Simulation summary

1. BaFeSn [P63/mmc]: r2SCAN volume 32 Å³ per atom
2. monoclinic IrNi₃Sb₈ [P2/m, monoclinic]: r2SCAN net moment 0.0 μB per atom
3. triclinic Be₄Si₂BPN₈ [P1, triclinic]: r2SCAN bulk modulus 253 GPa
4. cubic Rh₂RbF₆ [Fd3̄m, cubic]: PBEsol bulk modulus 46 GPa